First-principles data

Al1 Ga1 Se2 Te1 [#160] by r²SCAN+rVV10 → DOS within ~0.2 eV of EF 0.226 states/eV per atom
neodymium palladium oxide (Nd2PdO4) [#139] by AM05+U (remark: doubtful) → DOS within ~0.2 eV of EF 0.271 states/eV per atom, spin polarization near the Fermi level 6.40 %